[r2SCAN] Ti₄Ta₂C₄Sb₃ (P6̄m2, #187): magnetization M = 0.00 μB/atom